Simulation summary

We ran hybrid DFT (HSE06) on V_P in zinc-blende InP (space group F-43m, no. 216) (charge +2, spin 1/2, about C3v symmetry, nucleus: P with 4 In at 2.51 to 2.59 Å, 5.05 Å from the atom with the most spin, mean of 3 alike) (remark: this charge is never the stable one) and found that its N↑ − N↓ in the atom's Voronoi cell is 0.016 electrons, its p-orbital spin population in the atom's PAW sphere is 0.007 electrons and its integrated d spin density inside the atomic PAW sphere is 0.001 electrons.

We ran DD-PBE0 on HSE06 geometries on Fe_i in monoclinic HfO2 (charge +2, spin 2, about Ci symmetry, nucleus: Hf with 7 O at 2.04 to 2.24 Å and 1 Fe at 2.54 Å, 2.54 Å from the atom with the most spin, mean of 2 alike) and found that its N↑ − N↓ in the atom's Voronoi cell is -0.022 electrons.

We ran PBEsol on HSE06 geometries on F_O in monoclinic ZrO2 (space group P2_1/c, no. 14) (charge 0, spin 1/2, on the O site with 3 Zr at a mean 2.09 Å, about C1 symmetry, nucleus: Zr with 7 O at 2.08 to 2.27 Å, 3.25 Å from the atom with the most spin) and found that its N↑ − N↓ in the atom's Voronoi cell is 0.137 electrons.

When the N_O–P_Si center in alpha-quartz SiO2 (space group P3_221, no. 154) (charge +1, spin 1/2, about C1 symmetry, nucleus: P with 3 O at 1.53 Å and 1 N at 1.62 Å, part of the defect, 1.62 Å from the atom with the most spin) is calculated with PBEsol on HSE06 geometries, the N↑ − N↓ in the atom's Voronoi cell is 0.007 electrons.

When P on Si's site next to interstitial H in Si2N2O (space group Cmc21) (charge +1, spin 1/2, about C1 symmetry, nucleus: Si with 1 O at 1.62 Å and 3 N at 1.72 to 1.74 Å, 2.82 Å from the atom with the most spin) is calculated with hybrid DFT (HSE06) (remark: this charge is never the stable one), the N↑ − N↓ in the atom's Voronoi cell is -0.001 electrons, the p-orbital spin population in the atom's PAW sphere is -0.001 electrons and the integrated d spin density inside the atomic PAW sphere is -0.001 electrons.

We ran DD-PBE0 on HSE06 geometries on the B_Ge–V_Si center in zinc-blende Si0.5Ge0.5 (an ordered alloy, charge 0, spin 1/2, about Cs symmetry, nucleus: Si with 4 Ge at 2.40 to 2.41 Å, 6.08 Å from the atom with the most spin, mean of 2 alike) and found that its N↑ − N↓ in the atom's Voronoi cell is 0.020 electrons.

When Ti_Si in diamond cubic Si (space group Fd-3m, no. 227) (charge -1, spin 1/2, about D2d symmetry, nucleus: Si with 4 Si at 2.33 to 2.36 Å, 3.89 Å from the atom with the most spin, mean of 8 alike) is calculated with r²SCAN on HSE06 geometries (remark: sensitive to the k-mesh), the N↑ − N↓ in the atom's Voronoi cell is 0.008 electrons.

When the Fe_Ga–V_N center in hexagonal GaN (charge 0, spin 2, about Cs symmetry, nucleus: Fe with 3 N at 1.99 to 2.03 Å, part of the defect and with the most spin) is calculated with hybrid DFT (HSE06), the N↑ − N↓ in the atom's Voronoi cell is 3.680 electrons, the PAW-sphere s spin population of the atom is 0.028 electrons, the p-orbital spin population in the atom's PAW sphere is 0.059 electrons and the integrated d spin density inside the atomic PAW sphere is 3.479 electrons.

We ran r²SCAN on HSE06 geometries on H_i in zinc-blende GaAs (charge 0, spin 1/2, about C3v symmetry, nucleus: Ga with 4 As at 2.44 to 2.46 Å, 5.86 Å from the atom with the most spin, mean of 3 alike) (remark: this charge is never the stable one) and found that its N↑ − N↓ in the atom's Voronoi cell is 0.014 electrons.

When H_i in 3C-SiC (space group F-43m, no. 216) (3C polytype, charge 0, spin 1/2, about Cs symmetry, nucleus: C with 4 Si at 1.89 Å, 5.11 Å from the atom with the most spin) is calculated with r²SCAN on HSE06 geometries (remark: this charge is never the stable one; the cell is far too small for this state), the N↑ − N↓ in the atom's Voronoi cell is 0.003 electrons.

We ran hybrid DFT (HSE06) on Ta_Si in β-Si3N4 (charge 0, spin 1/2, about Cs symmetry, nucleus: Si with 4 N at 1.69 to 1.74 Å, 3.04 Å from the atom with the most spin, mean of 2 alike) and found that its N↑ − N↓ in the atom's Voronoi cell is 0.012 electrons, its PAW-sphere s spin population of the atom is 0.005 electrons, its p-orbital spin population in the atom's PAW sphere is 0.007 electrons and its integrated d spin density inside the atomic PAW sphere is 0.001 electrons.

We ran r²SCAN on HSE06 geometries on N_O in tetragonal rutile SnO2 (charge +1, spin 1, about Cs symmetry, nucleus: Sn with 6 O at 2.06 to 2.08 Å, 3.6 Å from the atom with the most spin) (remark: this charge is never the stable one) and found that its N↑ − N↓ in the atom's Voronoi cell is -0.002 electrons.

When V_La in hexagonal La2O3 (space group P-3m1, no. 164) (charge -2, spin 1/2, about Cs symmetry, nucleus: La with 7 O at 2.31 to 2.79 Å, 2.73 Å from the atom with the most spin, mean of 2 alike) is calculated with PBEsol on HSE06 geometries (remark: this charge is never the stable one; the state is in doubt), the N↑ − N↓ in the atom's Voronoi cell is 0.001 electrons.

We ran r²SCAN on HSE06 geometries on N_O in HfSiO4 (space group I4_1/amd, no. 141) (charge +2, spin 1/2, about C1 symmetry, nucleus: Hf with 8 O at 2.03 to 2.49 Å, 3.4 Å from the atom with the most spin) (remark: a lower, rearranged state exists) and found that its N↑ − N↓ in the atom's Voronoi cell is 0.005 electrons.

When O_P in 3C-GaP (charge 0, spin 1/2, about C3v symmetry, nucleus: Ga with 3 P at 2.36 Å, with the most spin) is calculated with r²SCAN on HSE06 geometries, the N↑ − N↓ in the atom's Voronoi cell is 0.377 electrons.

We ran hybrid DFT (HSE06) on N on O's site next to interstitial F in bixbyite In2O3 (space group Ia-3) (charge -1, spin 1/2, about C1 symmetry, nucleus: In with 5 O at 2.14 to 2.29 Å and 1 N at 2.18 Å, 2.18 Å from the atom with the most spin) (remark: a lower, rearranged state exists) and found that its N↑ − N↓ in the atom's Voronoi cell is -0.005 electrons, its PAW-sphere s spin population of the atom is -0.006 electrons, its p-orbital spin population in the atom's PAW sphere is -0.006 electrons and its integrated d spin density inside the atomic PAW sphere is 0.001 electrons.